Computed values

orthorhombic Cs2RbKH4 in Cmmm | AM05 (remark: doubtful) | me* 0.51 m₀
orthorhombic Rb2PbBrI3 in Immm | GGA-PBEsol | me* 0.19 m₀